Computed values

| crystal | space group | case | method | remark | E_surf [J m-2] |
|---|---|---|---|---|---|
| Al1 Cu3 Ti2(010) | Cmmm | 6.3 Å thick | GGA-PBEsol | - | 2.07 |
| Ag2 Hg1 I4(101) | I-42m | 11.3 Å thick | r2SCAN+SOC | doubtful: it includes the strain energy of another functional's geometry | 0.10 |
| Ir5 Mn1(010) | Cmmm | 17.0 Å thick | GGA-PBEsol | - | 3.16 |
| HfTeH2 | R3m | (11-20) surface, 7.1 Å film | DFT-LDA | doubtful: it includes the strain energy of another functional's geometry | 0.93 |